First-principles data

- U2NiHgSn2 (P-6m2): SOGGA11 (remark: doubtful) formation energy per atom 0.18 eV/atom
- ordered HfRhSb0.75As0.25 (No. 215): hybrid DFT (HSE06) formation energy per atom -1.22 eV/atom
- ThSi2-type YSi2: DFT (r2SCAN) DOS within ~0.2 eV of EF 0.404 states/eV per atom
- Zr2Ru3PdSi2Ge (No. 38): DFT (r2SCAN) volume per atom 15.5 Å3/atom